Calculations on tetragonal TiTaCrRu [P4mm] with r2SCAN with spin–orbit coupling yield a magnetocrystalline anisotropy energy per unit volume of 0.13 MJ/m³ and a magnetic anisotropy energy (MAE) of 0.046 meV per magnetic atom.
Calculations on TcCl3 [C2/m] with r2SCAN with spin–orbit coupling yield a magnetocrystalline anisotropy energy per unit volume of 0.21 MJ/m³ and a magnetic anisotropy energy (MAE) of 0.11 meV per magnetic atom.
Calculations on monoclinic EuB2H6 [C2/m] with r2SCAN with spin–orbit coupling yield a magnetocrystalline anisotropy energy per unit volume of 0.84 MJ/m³, a magnetic anisotropy energy (MAE) of 0.40 meV per magnetic atom, a μ₀H_a of 2.0 T, a magnetic hardness parameter κ of 0.97 and an upper limit of the energy product of 225 kJ/m³.
With r2SCAN with spin–orbit coupling, we obtain for orthorhombic CuCrHfS4 [Imma] a magnetocrystalline anisotropy energy per unit volume of 0.041 MJ/m³ and a magnetic anisotropy energy (MAE) of 0.034 meV per magnetic atom.
Calculations on orthorhombic ScMgNi10 [Pmmm] with r2SCAN with spin–orbit coupling yield a magnetocrystalline anisotropy energy per unit volume of 0.62 MJ/m³, a magnetic anisotropy energy (MAE) of 0.058 meV per magnetic atom, a μ₀H_a of 4.5 T, a magnetic hardness parameter κ of 2.55 and an upper limit of the energy product of 24 kJ/m³.
With r2SCAN with spin–orbit coupling, we obtain for triclinic CsK2V3F12 [P-1] a magnetocrystalline anisotropy energy per unit volume of 0.12 MJ/m³, a magnetic anisotropy energy (MAE) of 0.080 meV per magnetic atom, a μ₀H_a of 1.4 T, a magnetic hardness parameter κ of 1.75 and an upper limit of the energy product of 10 kJ/m³.
Calculations on tetragonal YFeGe3 [I4mm] with r2SCAN with spin–orbit coupling yield a magnetocrystalline anisotropy energy per unit volume of -0.19 MJ/m³ and a magnetic anisotropy energy (MAE) of -0.11 meV per magnetic atom.
With r2SCAN with spin–orbit coupling, we obtain for FeIr5 [Amm2] a magnetocrystalline anisotropy energy per unit volume of 5.12 MJ/m³, a magnetic anisotropy energy (MAE) of 2.7 meV per magnetic atom, a μ₀H_a of 30 T, a magnetic hardness parameter κ of 5.91 and an upper limit of the energy product of 37 kJ/m³.
With r2SCAN with spin–orbit coupling, we obtain for monoclinic V2RuPt [C2/m] a magnetocrystalline anisotropy energy per unit volume of 0.065 MJ/m³ and a magnetic anisotropy energy (MAE) of 0.011 meV per magnetic atom.
Calculations on tetragonal HfCo5Al4 [P4/mmm] with r2SCAN with spin–orbit coupling yield a magnetocrystalline anisotropy energy per unit volume of 0.094 MJ/m³ and a magnetic anisotropy energy (MAE) of 0.015 meV per magnetic atom.
With r2SCAN with spin–orbit coupling, we obtain for orthorhombic La2Co9Al [Cmmm] a magnetocrystalline anisotropy energy per unit volume of 0.0054 MJ/m³ and a magnetic anisotropy energy (MAE) of 0.0007 meV per magnetic atom.
Calculations on tetragonal VRhPt2 [P4/mmm] with r2SCAN with spin–orbit coupling yield a magnetocrystalline anisotropy energy per unit volume of -2.75 MJ/m³ and a magnetic anisotropy energy (MAE) of -0.98 meV per magnetic atom.
With r2SCAN with spin–orbit coupling, we obtain for tetragonal ScTi2In4 [I4/mmm] a magnetocrystalline anisotropy energy per unit volume of 0.10 MJ/m³ and a magnetic anisotropy energy (MAE) of 0.046 meV per magnetic atom.
With r2SCAN with spin–orbit coupling, we obtain for rhombohedral V2MoCo9 [R3m] a magnetocrystalline anisotropy energy per unit volume of -0.12 MJ/m³ and a magnetic anisotropy energy (MAE) of -0.0086 meV per magnetic atom.
With r2SCAN with spin–orbit coupling, we obtain for tetragonal V2CrMn [P4/mmm] a magnetocrystalline anisotropy energy per unit volume of -0.0095 MJ/m³ and a magnetic anisotropy energy (MAE) of -0.0008 meV per magnetic atom.
With r2SCAN with spin–orbit coupling, we obtain for monoclinic KLiMnN2 [C2/m] a magnetocrystalline anisotropy energy per unit volume of 0.13 MJ/m³ and a magnetic anisotropy energy (MAE) of 0.054 meV per magnetic atom.
With r2SCAN with spin–orbit coupling, we obtain for hexagonal Co2Ta9S6 [P-62m] a magnetocrystalline anisotropy energy per unit volume of 0.36 MJ/m³ and a magnetic anisotropy energy (MAE) of 0.34 meV per magnetic atom.
With r2SCAN with spin–orbit coupling, we obtain for tetragonal Hf4CoCu [P4/mmm] a magnetocrystalline anisotropy energy per unit volume of -1.75 MJ/m³ and a magnetic anisotropy energy (MAE) of -1.2 meV per magnetic atom.
With r2SCAN with spin–orbit coupling, we obtain for trigonal TiW3Fe8 [P3m1] a magnetocrystalline anisotropy energy per unit volume of -0.45 MJ/m³ and a magnetic anisotropy energy (MAE) of -0.054 meV per magnetic atom.
With r2SCAN with spin–orbit coupling, we obtain for tetragonal SrFe2C2 [I4/mmm] a magnetocrystalline anisotropy energy per unit volume of 0.56 MJ/m³ and a magnetic anisotropy energy (MAE) of 0.11 meV per magnetic atom.
With r2SCAN with spin–orbit coupling, we obtain for cubic TiFeNiGa [F-43m] a magnetocrystalline anisotropy energy per unit volume of -0.16 MJ/m³ and a magnetic anisotropy energy (MAE) of -0.051 meV per magnetic atom.
Calculations on orthorhombic MgFeP [Pnma] with r2SCAN with spin–orbit coupling yield a magnetocrystalline anisotropy energy per unit volume of 0.30 MJ/m³ and a magnetic anisotropy energy (MAE) of 0.080 meV per magnetic atom.
With r2SCAN with spin–orbit coupling, we obtain for tetragonal CrNiPdPt [I-4m2] a magnetocrystalline anisotropy energy per unit volume of 0.11 MJ/m³ and a magnetic anisotropy energy (MAE) of 0.019 meV per magnetic atom.
With r2SCAN with spin–orbit coupling, we obtain for tetragonal KCo2S2 [I4/mmm] a magnetocrystalline anisotropy energy per unit volume of -0.83 MJ/m³ and a magnetic anisotropy energy (MAE) of -0.24 meV per magnetic atom.
With r2SCAN with spin–orbit coupling, we obtain for tetragonal Ni9AlSn2 [P4/mmm] a magnetocrystalline anisotropy energy per unit volume of 0.086 MJ/m³ and a magnetic anisotropy energy (MAE) of 0.015 meV per magnetic atom.
Calculations on monoclinic BaCrWO6 [C2] with r2SCAN with spin–orbit coupling yield a magnetocrystalline anisotropy energy per unit volume of 0.074 MJ/m³ and a magnetic anisotropy energy (MAE) of 0.061 meV per magnetic atom.
Calculations on trigonal MgMnSnF6 [P312] with r2SCAN with spin–orbit coupling yield a magnetocrystalline anisotropy energy per unit volume of -0.0063 MJ/m³ and a magnetic anisotropy energy (MAE) of -0.0051 meV per magnetic atom.
With r2SCAN with spin–orbit coupling, we obtain for tetragonal Fe3Rh12Al [P4/mmm] a magnetocrystalline anisotropy energy per unit volume of -0.79 MJ/m³ and a magnetic anisotropy energy (MAE) of -0.35 meV per magnetic atom.
Calculations on MnCu2Zn [Pmn21] with r2SCAN with spin–orbit coupling yield a magnetocrystalline anisotropy energy per unit volume of 0.11 MJ/m³ and a magnetic anisotropy energy (MAE) of 0.035 meV per magnetic atom.
Calculations on tetragonal Mn2IrSi [I-4m2] with r2SCAN with spin–orbit coupling yield a magnetocrystalline anisotropy energy per unit volume of 3.70 MJ/m³ and a magnetic anisotropy energy (MAE) of 0.61 meV per magnetic atom.
With r2SCAN with spin–orbit coupling, we obtain for CrPt6Ag [P4/mmm] a magnetocrystalline anisotropy energy per unit volume of -6.14 MJ/m³ and a magnetic anisotropy energy (MAE) of -4.7 meV per magnetic atom.
With r2SCAN with spin–orbit coupling, we obtain for tetragonal Zr3Co2Zn [P4/mmm] a magnetocrystalline anisotropy energy per unit volume of 0.071 MJ/m³ and a magnetic anisotropy energy (MAE) of 0.023 meV per magnetic atom.